We ran RPBE//rev-vdW-DF2 on cyclo[CCCCHCHCH] adsorbed on Si-terminated tetragonal WSi2(112) precovered with 14.5 Si per nm² (1.24 nm² cell) (remark: the same calculation in rev-vdW-DF2 missed its lab check on clean surfaces; the surface itself rearranges; the layer rearranges into a lower form than its reference; the search may have missed a lower arrangement of the layer) and found that its formation energy (against CH4(g) and H2(g)) is 8.06 eV and its change in adsorption energy from the clean surface (positive if weaker) is -0.07 eV.
We ran transition-state theory on RPBE//r2SCAN+rVV10 on the etch step (*CH2)SiF3 + HCl(g) → *CH3 + SiClF3(g) (HCl breaking the last Si-C back bond) on single-silanol-terminated (101) surface of α-cristobalite SiO2 with a hydroxyl density of 4.9 nm⁻² (1.63 nm² cell) (remark: r2SCAN+rVV10 missed its lab check on barriers) and found that its log10 of the rate of crossing the barrier in s⁻¹ (from the gas at 1 Torr, per free site, 25 °C) is -33.3, its log10 of the rate of crossing the barrier in s⁻¹ (from the gas at 1 Torr, per free site, 250 °C) is -18.1, its log10 of the rate of crossing the barrier in s⁻¹ (from the gas at 1 Torr, per free site, 600 °C) is -10.0 and its log10 of the rate constant of crossing the barrier in s⁻¹ (from the adsorbed state, 25 °C) is -25.6.
When inward diffusion of O at the stepped Ir(211) surface (the most weakly bound atom of an adsorbed layer of 15.1 O atoms/nm² (11 per cell), with the others left on the surface, from its most stable site on the surface to that up to 2.15 Å deep) is calculated with RPBE + harmonic transition-state theory on rescaled rev-vdW-DF2 geometries and vibrations (remark: not checked against measurements), the log10 of the rate constant in s⁻¹ (200 °C) is -12.3, the log10 of the rate constant in s⁻¹ (300 °C) is -7.9 and the log10 of the rate constant in s⁻¹ (400 °C) is -4.8.
When a Ga atom (bonded to 4 O; to 5 O without the defect; 1.97 Å from the defect) at an O vacancy (charge +2; the missing O was bonded to 2 Ga and 1 Zn; nearest metals Ga at 1.6 Å, Ga at 2.0 Å, Zn at 2.0 Å, Zn at 3.0 Å and Zn at 3.4 Å) in a-Ga-Zn-O (cation ratio Ga:Zn = 1:1) is calculated with HSE06 on r2SCAN geometries (remark: such values missed their lab check; a learned potential made the glass; includes a lasting rearrangement of the glass), the quadrupole coupling C_Q of ⁷¹Ga is -13.7 MHz.